Simulation summary

hydrolysis of the Si–O bond in Si(OH)$_{3}$-OHf(OH)$_{3}$ (hafnium silicate cluster model) by water in aqueous solution, associative mechanism in pure water, 3 extra explicit H2O, alternative to the lowest-energy path found by PBE0-D3(BJ)/SMD//B3LYP-D4 (remark: this method missed its lab check; the metal has fewer neighbors than in many solids, so may react far more easily than its film; the metal may hold too few waters; forms with a further bridge, which can be much lower, were left out) => Gibbs energy barrier at 25 °C (largest rise from the reactants or any minimum reached first) 90.7 kJ/mol
aqueous cleavage of the Si-Si bond of Si(SiH3)(CH3)(OH)-SiH3 (a cluster model of silicon with carbon) by OH⁻, with 3 extra explicit water molecules and 1 M etchant, via a direct route with no adduct, other than the lowest route identified by LC-ωPBE-D3(BJ)/SMD//B3LYP-D4 (remark: this method missed its lab check) => Gibbs energy barrier at 25 °C (largest rise from the reactants or any minimum reached first) 69.4 kJ/mol
oxidative attack of the aqueous HO$_{2}$⁻ ion on the Ge–Si bond of Ge(OSiH$_{3}$)$_{2}$(SiH$_{3}$)-SiH$_{3}$ (a model cluster for SiGe covered by its native oxide), stepwise oxidation mechanism, 3 additional explicit waters, etchant concentration 1 mol/L by ωB97M-V/C-PCM//B3LYP-D4 (remark: this method missed its lab check; ωB97M-V's barriers for Ge and SiGe are far above those from measured etch rates) => Gibbs energy barrier at 25 °C (largest rise from the reactants or any minimum reached first) 35.3 kJ/mol, log10 of the Eyring rate per bond in s⁻¹ (25 °C, 1 mol/L of etchant) 6.6
the aqueous cleavage of the Si-C bond of SiF3-CH3 (a cluster model of a low-k organosilicate) by water, 3 further explicit waters, in pure water, an alternative to the lowest path found, associative path by r2SCAN-D4/SMD//B3LYP-D4 (remark: this method missed its lab check) => Gibbs energy barrier at 25 °C (largest rise from the reactants or any minimum reached first) 133.4 kJ/mol
the aqueous cleavage of the Si-H bond of Si(SiH3)(OH)2-H (a cluster model of silicon) by F⁻, 3 further explicit waters, etchant at 1 mol/L, associative path by DLPNO-CCSD(T)/CBS//B3LYP-D4 plus ωB97M-V/SMD solvation (remark: this method missed its lab check) => Gibbs energy barrier at 25 °C (largest rise from the reactants or any minimum reached first) 79.0 kJ/mol, log10 of the Eyring rate per bond in s⁻¹ (25 °C, 1 mol/L of etchant) -1.0
Si–Si acid hydrolysis of Si(SiH$_{3}$)(OH)$_{2}$-SiH$_{3}$ (silicon cluster model, aqueous, with H$_{3}$O⁺), with 3 extra explicit water molecules and 1 M etchant, via an associative route other than the lowest route identified by PBE0-D3(BJ)/SMD//B3LYP-D4 (remark: this method missed its lab check; probably too high, as the hydronium must stay beside the bond) => Gibbs energy barrier at 25 °C (largest rise from the reactants or any minimum reached first) 144.0 kJ/mol
hydrolytic cleavage of the aluminum–oxygen bond of the Al$_{2}$O$_{3}$ model compound AlF$_{2}$(H$_{2}$O)-OAl(OH)$_{2}$(H$_{2}$O) by H2O in an aqueous medium, hydrolysis pathway, in pure water, 3 extra water molecules treated explicitly by PBE0-D3(BJ)/SMD//B3LYP-D4 (remark: this method missed its lab check; the metal has fewer neighbors than in many solids, so may react far more easily than its film; the metal may hold too few waters; ωB97M-V's barriers on metals are below measured ones; forms with a further bridge, which can be much lower, were left out) => Gibbs energy barrier at 25 °C (largest rise from the reactants or any minimum reached first) 47.3 kJ/mol, log10 of the Eyring rate per bond in s⁻¹ (25 °C, in pure water) 4.5
oxidation of the Si–Si bond in the silicon cluster model Si(SiH$_{3}$)$_{2}$(OH)-SiH$_{3}$ by HO$_{2}$⁻ in aqueous solution, stepwise oxidation mechanism, 2 additional explicit waters, etchant concentration 1 mol/L by LC-ωPBE-D3(BJ)/SMD//B3LYP-D4 (remark: this method missed its lab check) => Gibbs energy barrier at 25 °C (largest rise from the reactants or any minimum reached first) 43.3 kJ/mol, log10 of the Eyring rate per bond in s⁻¹ (25 °C, 1 mol/L of etchant) 5.2
aqueous oxidation of the Si-Si bond of Si(BH3⁻)(SiH3)(OH)-SiH3 (a cluster model of silicon with boron) by HO2⁻, stepwise oxidation mechanism, 3 additional explicit waters, etchant concentration 1 mol/L by LC-ωPBE-D3(BJ)/SMD//B3LYP-D4 (remark: this method missed its lab check; continuum solvation is poor at so high a charge) => Gibbs energy barrier at 25 °C (largest rise from the reactants or any minimum reached first) 84.3 kJ/mol, log10 of the Eyring rate per bond in s⁻¹ (25 °C, 1 mol/L of etchant) -2.0
aqueous cleavage of the Si-H bond of Si(OSiH3)3-H (a cluster model of silicon's native oxide) by water (helped by H3PO4), associative pathway, 3 additional explicit waters, etchant concentration 1 mol/L by PBE0-D3(BJ)/SMD//B3LYP-D4 (remark: this method missed its lab check) => Gibbs energy barrier at 25 °C (largest rise from the reactants or any minimum reached first) 103.7 kJ/mol, log10 of the Eyring rate per bond in s⁻¹ (25 °C, 1 mol/L of etchant) -5.4
aqueous SiCl$_{3}$-Cl + HF reaction (Si-Cl cleavage), associative pathway, 3 additional explicit waters, etchant concentration 1 mol/L by LC-ωPBE-D3(BJ)/SMD//B3LYP-D4 (remark: this method missed its lab check) => Gibbs energy barrier at 25 °C (largest rise from the reactants or any minimum reached first) 61.8 kJ/mol, log10 of the Eyring rate per bond in s⁻¹ (25 °C, 1 mol/L of etchant) 2.0
HF attack on the germanium model cluster Ge(GeH$_{3}$)(OH)$_{2}$-GeH$_{3}$ with Ge–Ge bond rupture in aqueous solution, with 3 extra explicit water molecules and 1 M etchant, via a direct route with no adduct, other than the lowest route identified by LC-ωPBE-D3(BJ)/SMD//B3LYP-D4 (remark: this method missed its lab check; ωB97M-V's barriers for Ge and SiGe are far above those from measured etch rates) => Gibbs energy barrier at 25 °C (largest rise from the reactants or any minimum reached first) 154.4 kJ/mol